DFT results

Compound  Theory  Remark  Thermochemical threshold energy at 0 K [eV]
electron-attachment-induced cleavage of vapor-phase NI2 into neutral NI and the atomic iodine anion  ωB97M-V//ωB97X-D3(BJ)  not checked against measurements  -1.75
gas-phase dissociative electron attachment e⁻ + ZrCp2Me2 → ZrCpMe2⁻ + Cp  ωB97M-V//ωB97X-D3(BJ)  not checked against measurements; a ground state's spin is unsure  4.05
gas-phase dissociative ionization e⁻ + AlMe2(SiCl3) → AlMe(SiCl3)⁺ + CH3 + 2 e⁻  CCSD(T)//ωB97X-D3(BJ)  not checked against measurements  10.14
reaction PH2(CF3)(g) + e⁻ → PH2⁻(g) + CF3⁺(g) + e⁻  ωB97M-V//ωB97X-D3(BJ)  not checked against measurements  10.85
the gas-phase dissociative ionization e⁻ + Au(PH3) → Au + PH3⁺ + 2 e⁻  r2SCAN-D4//ωB97X-D3(BJ)  not checked against measurements  10.86
the gas-phase dissociative electron attachment e⁻ + PHMe → PH + CH3⁻  CCSD(T)//ωB97X-D3(BJ)  not checked against measurements  2.74
dissociative electron attachment to gas-phase Al(NH3) giving Al⁻ + NH3  r2SCAN-D4//ωB97X-D3(BJ)  not checked against measurements; a structure keeps a stray imaginary mode  -0.02
ionizing electron–Ru(CO)4(NH3) collision in the gas phase that yields the Ru(CO)3(NH3) cation, a neutral CO fragment and 2 free electrons  r2SCAN-D4//ωB97X-D3(BJ)  not checked against measurements  8.33